Task: estimate the r2SCAN+D3(BJ) result for KAg2PS4 (I-42m, tetragonal) (at p = 6 GPa).
Answer: harmonic mean of the directional hole effective masses 0.386 m_0

Task: estimate the DFT-r2SCAN result for ZrSnGeSi3N8 (R3m, rhombohedral) (uniaxial strain ε = +2.4% along [0001]).
Answer: harmonic mean of the directional hole effective masses 0.375 m_0, strain-induced change in total energy 5.557 meV atom⁻¹ and uniaxial stress σ (positive in tension) 6.957 GPa

Q: What does DFT-PBE give for Al5P4As (I-4) (-3% biaxial strain in the (001) plane, other dimensions held)?
A: The harmonic mean of the directional hole effective masses is 0.347 m_0.

Q: What does DFT-PBE give for Zn2InAl3O8 (Cm, monoclinic) (remark: doubtful)?
A: The harmonic mean of the directional hole effective masses is 2.043 m_0.

Q: What does DFT-r2SCAN give for YScInN3 (C2/m, monoclinic) (at p = 4 GPa)?
A: The harmonic mean of the directional hole effective masses is 0.589 m_0.

Task: estimate the DFT-PBE result for Cs2AuScCl6 (P-3m1, trigonal) (remark: doubtful).
Answer: harmonic mean of the directional hole effective masses 8.059 m_0

Task: estimate the DFT-PBE result for PbTiO2S (Amm2, orthorhombic).
Answer: harmonic mean of the directional hole effective masses 0.262 m_0

Q: What does DFT-r2SCAN give for SnWO5 (I4mm, tetragonal) (remark: doubtful)?
A: The harmonic mean of the directional hole effective masses is 1.500 m_0.

Task: estimate the DFT-r2SCAN result for MgZn3O4 (Amm2, orthorhombic).
Answer: harmonic mean of the directional hole effective masses 0.739 m_0

Task: estimate the DFT (LDA) result for Mg2CdZn5O8 (Cm) (+0.5% biaxial strain in the (001) plane).
Answer: harmonic mean of the directional hole effective masses 0.807 m_0, strain-induced change in total energy 0.282 meV atom⁻¹ and mean biaxial stress (tension positive) 0.745 GPa

Task: estimate the rSCAN result for BaPbZr2O6 (Pmm2) (+3% biaxial strain in the (001) plane, other dimensions held) (remark: doubtful).
Answer: harmonic mean of the directional hole effective masses 1.661 m_0

Task: estimate the DFT-PBEsol result for GeSi2O6 (C2, monoclinic) (remark: doubtful).
Answer: harmonic mean of the directional hole effective masses 3.416 m_0

Q: What does DFT-PBE give for CrAl3O6 (R3, rhombohedral) (at p = 3 GPa) (remark: doubtful)?
A: The harmonic mean of the directional hole effective masses is 5.838 m_0.

Task: estimate the DFT-PBEsol result for LiInCl2 (P4/mmm, tetragonal).
Answer: harmonic mean of the directional hole effective masses 0.781 m_0

Task: estimate the mBJ result for HgZn5S6 (P3m1, trigonal).
Answer: harmonic mean of the directional hole effective masses 0.800 m_0

Task: estimate the vdW-DF-cx result for Ga3AlB2N6 (Amm2, orthorhombic) (at p = 2 GPa) (remark: doubtful).
Answer: harmonic mean of the directional hole effective masses 0.612 m_0

Q: What does DFT-PBE give for KTaO3 (Pm-3m) (+2.4% biaxial strain in the (111) plane) (remark: doubtful)?
A: The harmonic mean of the directional hole effective masses is 1.571 m_0.

Q: What does DFT-PBE give for pre-perovskite PbTiO3 (I4/m, tetragonal)?
A: The harmonic mean of the directional hole effective masses is 1.231 m_0.

Q: What does GLLB-SC give for Si5Ge3 (P-43m, cubic) ((111)-plane biaxial strain: -2.4%)?
A: The harmonic mean of the directional hole effective masses is 0.200 m_0.

Q: What does DFT-PBE give for HfTiZr2Se8 (I-42m, tetragonal) (remark: doubtful: the gap is so narrow that the bands may be inverted)?
A: The harmonic mean of the directional hole effective masses is 0.367 m_0.

Task: estimate the DFT-PBE result for CdZn5O6 (Cm) (+2.4% biaxial strain in the (100) plane).
Answer: harmonic mean of the directional hole effective masses 0.266 m_0, strain-induced change in total energy 7.261 meV atom⁻¹ and mean biaxial stress (tension positive) 3.849 GPa

Q: What does DFT-r2SCAN give for YNbO4 (P-4m2) (at 4 GPa) (remark: doubtful)?
A: The harmonic mean of the directional hole effective masses is 1.329 m_0.

Q: What does DFT-PBE give for SrMg2Bi2 (P-3m1, trigonal)?
A: The harmonic mean of the directional hole effective masses is 0.083 m_0.

Task: estimate the DFT-PBE result for a 2D sheet of GeSe (uniaxial ΔL/L_0 = +0.8% along the in-plane direction orthogonal to a shortest lattice vector) (remark: doubtful).
Answer: harmonic mean of the directional hole effective masses 1.760 m_0

Q: What does DFT-PBEsol give for Al5Ga2N7 (R3m, rhombohedral)?
A: The harmonic mean of the directional hole effective masses is 0.672 m_0.

Q: What does GFN1-xTB (tight binding) give for TiSi7C8 (P3m1, trigonal) ((0001)-plane biaxial strain: -1.5%) (remark: doubtful: the gap is so narrow that the bands may be inverted)?
A: The harmonic mean of the directional hole effective masses is 1.298 m_0.

Q: What does LAK give for MgZn5Se3Te3 (P3m1, trigonal) (strained +3.38% in shear between [11-20] and [0001]) (remark: doubtful: the differences between the cells may be largely numerical noise or rounding)?
A: The harmonic mean of the directional hole effective masses is 0.323 m_0.

Task: estimate the r2SCAN+rVV10 result for HfSeS (P-3m1, trigonal) ((0001)-plane biaxial strain: +1.5%).
Answer: harmonic mean of the directional hole effective masses 0.297 m_0, strain-induced change in total energy 5.239 meV atom⁻¹ and mean biaxial stress (tension positive) 2.301 GPa

Q: What does GFN1-xTB (tight binding) give for Mo4S5Se3 (Pm)?
A: The harmonic mean of the directional hole effective masses is 1.713 m_0.

Q: What does DFT (LDA) give for InGa3O6 (Cm) (remark: doubtful)?
A: The harmonic mean of the directional hole effective masses is 0.813 m_0.

Q: What does DFT-r2SCAN give for Pb2ScNbO6 (Amm2, orthorhombic)?
A: The harmonic mean of the directional hole effective masses is 0.592 m_0.

Task: estimate the DFT-PBE result for TaNbO5 (Cm, monoclinic) ((001)-plane biaxial strain: -0.75%).
Answer: harmonic mean of the directional hole effective masses 1.288 m_0, strain-induced change in total energy 1.117 meV atom⁻¹ and mean biaxial stress (tension positive) -1.224 GPa